Computed values

r2SCAN+rVV10 gives C21H21ClO3Sn in R3 a principal component of the electric field gradient at the chlorine site of 18.0 ×10²¹ V/m², a Cl-site field-gradient asymmetry parameter of 0.00, a Cl quadrupolar coupling constant CQ (absolute value) of 35.6 MHz and a highest Cl NQR frequency of 17.8 MHz.

r2SCAN+rVV10 gives CaCuLaSeTe₂ in Cmcm, #63 a principal component of the electric field gradient at the calcium site of -1.37 ×10²¹ V/m², a Ca-site field-gradient asymmetry parameter of 0.73, a Ca quadrupolar coupling constant CQ (absolute value) of 1.36 MHz, a highest Ca NQR frequency of 0.274 MHz, a principal component of the electric field gradient at the lanthanum site of -2.61 ×10²¹ V/m² and a La-site field-gradient asymmetry parameter of 0.10.